Task: estimate the the study of doping limits (r2SCAN+rVV10, against HSE06's band edges) result for CuAu-ordered Ga0.5Al0.5As [P-4m2, No. 115].
Answer: VBM-referenced Fermi energy at the hole-doping limit -0.50 eV and n-type pinning energy below the CBM -0.231 eV

Task: estimate the the study of doping limits (r2SCAN+rVV10, against HSE06's band edges) result for cubic gallium(III) antimonide.
Answer: VBM-referenced Fermi energy at the hole-doping limit -0.85 eV, n-type pinning energy below the CBM -0.12 eV and doping limit (lesser of n-type and p-type) -0.85 eV

Task: estimate the the study of doping limits (r2SCAN, against HSE06's band edges) result for magnesium aluminum oxide (MgAl2O4) [P4_122, No. 91].
Answer: VBM-referenced Fermi energy at the hole-doping limit 2.42 eV and n-type pinning energy below the CBM 1.22 eV

Q: What does the study of doping limits (r2SCAN, against HSE06's band edges) give for hexagonal antiperovskite Ba3SbN [P63/mmc]?
A: The VBM-referenced Fermi energy at the hole-doping limit is 0.28 eV and the n-type pinning energy below the CBM is -0.30 eV.

Task: estimate the the study of doping limits (r2SCAN, against HSE06's band edges) result for BaGeN2 [Cmce].
Answer: VBM-referenced Fermi energy at the hole-doping limit 0.85 eV

Q: What does the study of doping limits (r2SCAN, against HSE06's band edges) give for HgCuSeCl [Pbam, No. 55]?
A: The VBM-referenced Fermi energy at the hole-doping limit is 0.08 eV.

Task: estimate the the study of doping limits (r2SCAN, against HSE06's band edges) result for SnTiBa2O6 [Fm-3m, No. 225].
Answer: VBM-referenced Fermi energy at the hole-doping limit 0.94 eV, n-type pinning energy below the CBM 0.89 eV and doping limit (lesser of n-type and p-type) 0.89 eV

Task: estimate the the study of doping limits (r2SCAN, against HSE06's band edges) result for CdGa4Sb4Se [Imm2].
Answer: VBM-referenced Fermi energy at the hole-doping limit -0.39 eV, n-type pinning energy below the CBM -0.10 eV and larger of the n-type and p-type doping limits -0.10 eV

Q: What does the study of doping limits (r2SCAN, against HSE06's band edges) give for lead(II) tellurate (PbTeO4) [Pbcn, No. 60]?
A: The VBM-referenced Fermi energy at the hole-doping limit is 0.71 eV.

Task: estimate the the study of doping limits (r2SCAN, against HSE06's band edges) result for Be2GeSiN4 [Pc, No. 7].
Answer: VBM-referenced Fermi energy at the hole-doping limit 1.35 eV and n-type pinning energy below the CBM 2.68 eV

Task: estimate the the study of doping limits (r2SCAN, against HSE06's band edges) result for In2CdGeN4 [Pmn2_1, No. 31].
Answer: VBM-referenced Fermi energy at the hole-doping limit 2.20 eV and n-type pinning energy below the CBM -1.67 eV

Q: What does the study of doping limits (r2SCAN+rVV10, against HSE06's band edges) give for beta-gallium(II) selenide [P6_3/mmc, No. 194]?
A: The VBM-referenced Fermi energy at the hole-doping limit is -0.80 eV.

Q: What does the study of doping limits (r2SCAN, against HSE06's band edges) give for W2Ca2SrBa3O12 [P1, No. 1]?
A: The VBM-referenced Fermi energy at the hole-doping limit is 1.35 eV.

Q: What does the study of doping limits (r2SCAN+rVV10, against HSE06's band edges) give for GaCdAgTe3 [I-42d, No. 122]?
A: The VBM-referenced Fermi energy at the hole-doping limit is 0.20 eV, the n-type pinning energy below the CBM is 0.36 eV and the doping limit (lesser of n-type and p-type) is 0.20 eV.

Task: estimate the the study of doping limits (r2SCAN, against HSE06's band edges) result for AlGaAg2O4 [P-3m1, No. 164].
Answer: VBM-referenced Fermi energy at the hole-doping limit -0.41 eV

Q: What does the study of doping limits (r2SCAN+rVV10, against HSE06's band edges) give for Cu2BeSnS4 [I-4]?
A: The VBM-referenced Fermi energy at the hole-doping limit is 0.12 eV and the n-type pinning energy below the CBM is 0.757 eV.

Task: estimate the the study of doping limits (r2SCAN+rVV10, against HSE06's band edges) result for Ca4Sb2Te [I-42d, No. 122].
Answer: VBM-referenced Fermi energy at the hole-doping limit -0.05 eV, n-type pinning energy below the CBM 0.92 eV and doping limit (lesser of n-type and p-type) -0.05 eV

Task: estimate the the study of doping limits (r2SCAN, against HSE06's band edges) result for Dy3Ag3Bi4 [I-43d].
Answer: VBM-referenced Fermi energy at the hole-doping limit -0.30 eV and n-type pinning energy below the CBM 0.41 eV

Task: estimate the the study of doping limits (r2SCAN+rVV10, against HSE06's band edges) result for CuMg2InSe4 [I-42m].
Answer: VBM-referenced Fermi energy at the hole-doping limit 0.68 eV and n-type pinning energy below the CBM 0.281 eV

Task: estimate the the study of doping limits (r2SCAN, against HSE06's band edges) result for HfTeO5 [Cc, No. 9].
Answer: VBM-referenced Fermi energy at the hole-doping limit 1.47 eV and n-type pinning energy below the CBM 0.52 eV

Task: estimate the the study of doping limits (r2SCAN, against HSE06's band edges) result for LaVO4 [P21/c].
Answer: VBM-referenced Fermi energy at the hole-doping limit 1.79 eV, n-type pinning energy below the CBM 0.28 eV and doping limit (lesser of n-type and p-type) 0.28 eV

Q: What does the study of doping limits (r2SCAN, against HSE06's band edges) give for triclinic bismuth orthoniobate?
A: The VBM-referenced Fermi energy at the hole-doping limit is 1.10 eV.

Task: estimate the the study of doping limits (r2SCAN, against HSE06's band edges) result for BaGeTeO6 [P312].
Answer: VBM-referenced Fermi energy at the hole-doping limit 1.96 eV and n-type pinning energy below the CBM 0.57 eV

Q: What does the study of doping limits (r2SCAN+rVV10, against HSE06's band edges) give for Cu2CdSnTe2S2 [C2]?
A: The VBM-referenced Fermi energy at the hole-doping limit is 0.10 eV and the n-type pinning energy below the CBM is 0.307 eV.

Task: estimate the the study of doping limits (r2SCAN, against HSE06's band edges) result for WSrN3 [P2_1/c, No. 14].
Answer: VBM-referenced Fermi energy at the hole-doping limit 0.56 eV and n-type pinning energy below the CBM -0.19 eV

Q: What does the study of doping limits (r2SCAN+rVV10, against HSE06's band edges) give for TeSe [P3_121, No. 152]?
A: The VBM-referenced Fermi energy at the hole-doping limit is -0.43 eV.

Q: What does the study of doping limits (r2SCAN+rVV10, against HSE06's band edges) give for InMg2AgS4 [Cmmm, No. 65]?
A: The VBM-referenced Fermi energy at the hole-doping limit is 0.37 eV, the n-type pinning energy below the CBM is -0.08 eV and the larger of the n-type and p-type doping limits is 0.37 eV.

Task: estimate the the study of doping limits (r2SCAN+rVV10, against HSE06's band edges) result for Mg2HgSe3 [Cc].
Answer: VBM-referenced Fermi energy at the hole-doping limit 0.32 eV and n-type pinning energy below the CBM -0.06 eV

Q: What does the study of doping limits (r2SCAN, against HSE06's band edges) give for Cd4TeSe3 [I-42m]?
A: The VBM-referenced Fermi energy at the hole-doping limit is -0.06 eV, the n-type pinning energy below the CBM is -0.89 eV and the doping limit (lesser of n-type and p-type) is -0.89 eV.

Task: estimate the the study of doping limits (r2SCAN, against HSE06's band edges) result for Sr3Hf2O7 [Ccce].
Answer: VBM-referenced Fermi energy at the hole-doping limit 1.10 eV

Task: estimate the the study of doping limits (r2SCAN+rVV10, against HSE06's band edges) result for Al4C2SeS [P3m1, No. 156].
Answer: VBM-referenced Fermi energy at the hole-doping limit 0.63 eV, n-type pinning energy below the CBM 0.34 eV and larger of the n-type and p-type doping limits 0.63 eV

Task: estimate the the study of doping limits (r2SCAN, against HSE06's band edges) result for rhombohedral lead niobate [R3m, No. 160].
Answer: VBM-referenced Fermi energy at the hole-doping limit 1.81 eV